{"compound": "fragmentation pathway [SiCl2Br2]⁺ → SiClBr2 + [Cl]⁺ (gas phase)", "method": "ωB97M-V//ωB97X-D3(BJ)", "remark": "not checked against measurements", "dissociation energy at 0 K [eV]": 7.16}
{"compound": "the gas-phase dissociation InCpMe⁺ → InCp + CH3⁺", "method": "ωB97M-V//ωB97X-D3(BJ)", "remark": "not checked against measurements", "dissociation energy at 0 K [eV]": 4.17}
{"compound": "the gas-phase dissociation Mo(EtCp)2⁻ → Mo(EtCp)⁻ + EtCp", "method": "ωB97M-V//ωB97X-D3(BJ)", "remark": "not checked against measurements", "dissociation energy at 0 K [eV]": 5.06}
{"compound": "the gas-phase dissociation LaCl2(SMe)⁺ (rearranged) → LaCl(SMe)⁺ + Cl", "method": "ωB97M-V//ωB97X-D3(BJ)", "remark": "not checked against measurements", "dissociation energy at 0 K [eV]": 2.63}
{"compound": "gas-phase elimination of atomic fluorine from NbFCl4⁺ yielding NbCl4⁺", "method": "ωB97M-V//ωB97X-D3(BJ)", "remark": "not checked against measurements", "dissociation energy at 0 K [eV]": 1.92}
{"compound": "gas-phase dissociation BuPO3H2⁺ (rearranged) → nBu + PO(OH)2⁺", "system": "parent molecule: butylphosphonic acid", "method": "ωB97M-V//ωB97X-D3(BJ)", "remark": "not checked against measurements", "dissociation energy at 0 K [eV]": 3.42}
{"compound": "the gas-phase dissociation GeMe3(iPr)⁺ → GeMe2(iPr)⁺ + CH3", "method": "ωB97M-V//ωB97X-D3(BJ)", "remark": "not checked against measurements", "dissociation energy at 0 K [eV]": 1.40}
{"compound": "gas-phase dissociation BCl(NEt2)⁻ → BCl⁻ + NEt2", "method": "ωB97M-V//ωB97X-D3(BJ)", "remark": "not checked against measurements", "dissociation energy at 0 K [eV]": 4.32}
{"compound": "SrI⁻ formation by gas-phase elimination of atomic I from SrI2⁻", "method": "ωB97M-V//ωB97X-D3(BJ)", "remark": "not checked against measurements", "dissociation energy at 0 K [eV]": 3.54}
{"compound": "the gas-phase dissociation GaMeCl⁻ → GaCl⁻ + CH3", "method": "ωB97M-V//ωB97X-D3(BJ)", "remark": "not checked against measurements", "dissociation energy at 0 K [eV]": 2.55}
{"compound": "CO neutral loss (Ir(CO)2⁻ → Ir(CO)⁻, gas phase)", "method": "ωB97M-V//ωB97X-D3(BJ)", "remark": "not checked against measurements; unsure, as CCSD(T) disagrees; includes a large, rough spin-orbit shift", "dissociation energy at 0 K [eV]": 2.70}
{"compound": "gas-phase dissociation SiMe2(NEtMe)⁺ → SiMe2 + NEtMe⁺ (rearranged)", "method": "ωB97M-V//ωB97X-D3(BJ)", "remark": "not checked against measurements", "dissociation energy at 0 K [eV]": 2.68}
{"compound": "gas-phase dissociation Sn(O)Me2⁺ → SnMe2 + O⁺", "method": "ωB97M-V//ωB97X-D3(BJ)", "remark": "not checked against measurements; the ion is at best metastable", "dissociation energy at 0 K [eV]": 9.21}
{"compound": "gas-phase elimination of atomic fluorine from InF(OH)2⁺ yielding In(OH)2⁺", "method": "ωB97M-V//ωB97X-D3(BJ)", "remark": "not checked against measurements", "dissociation energy at 0 K [eV]": 1.60}
{"compound": "gas-phase dissociation AgCl(PMe3)⁺ → AgCl + PMe3⁺", "method": "ωB97M-V//ωB97X-D3(BJ)", "remark": "not checked against measurements", "dissociation energy at 0 K [eV]": 0.89}
{"compound": "CF3 elimination from gaseous Si(CF3)F⁺ yielding SiF⁺", "method": "ωB97M-V//ωB97X-D3(BJ)", "remark": "not checked against measurements", "dissociation energy at 0 K [eV]": 0.59}
{"compound": "gas-phase dissociation MoMeCl⁻ → MoMe + Cl⁻", "method": "ωB97M-V//ωB97X-D3(BJ)", "remark": "not checked against measurements", "dissociation energy at 0 K [eV]": 1.99}
{"compound": "gas-phase dissociation WCl5(SMe)⁺ (rearranged) → WCl4(SMe) + Cl⁺", "method": "ωB97M-V//ωB97X-D3(BJ)", "remark": "not checked against measurements", "dissociation energy at 0 K [eV]": 6.25}
{"compound": "gas-phase dissociation Co(acac)⁺ → Co⁺ + acac", "system": "acac: acetylacetonato", "method": "ωB97M-V//ωB97X-D3(BJ)", "remark": "not checked against measurements", "dissociation energy at 0 K [eV]": 4.56}
{"compound": "the gas-phase dissociation SiH3(NCO)⁻ → SiH2(NCO) + H⁻", "method": "ωB97M-V//ωB97X-D3(BJ)", "remark": "not checked against measurements; the ion is at best metastable", "dissociation energy at 0 K [eV]": 2.78}
{"compound": "the gas-phase dissociation SiBr(NMe2)⁻ → Si(NMe2)⁻ + Br", "method": "ωB97M-V//ωB97X-D3(BJ)", "remark": "not checked against measurements; a ground state's spin is unsure", "dissociation energy at 0 K [eV]": 4.11}
{"compound": "gas-phase dissociation Zr(CH2tBu)Cl3⁺ (rearranged) → Zr(CH2tBu)Cl2 + Cl⁺", "method": "ωB97M-V//ωB97X-D3(BJ)", "remark": "not checked against measurements", "dissociation energy at 0 K [eV]": 9.39}
{"compound": "gas-phase dissociation Rh(C5Me5)(cod)⁺ → Rh(C5Me5) + cod⁺", "system": "cod: 1,5-cyclooctadiene", "method": "ωB97M-V//ωB97X-D3(BJ)", "remark": "not checked against measurements; the double hybrid and the other functionals disagree", "dissociation energy at 0 K [eV]": 6.19}
{"compound": "gas-phase dissociation MgH(OMe)⁺ → Mg(OMe) + H⁺", "method": "ωB97M-V//ωB97X-D3(BJ)", "remark": "not checked against measurements", "dissociation energy at 0 K [eV]": 7.43}